[PBEsol+DMFT] ZrNbO4 (space group I41md), (110) surface, 7.2 Å film: largest long-lived d-shell local moment in the paramagnetic state = 0.648 μB, maximum equal-time d-shell moment = 1.527 μB, QP mass enhancement = 1.469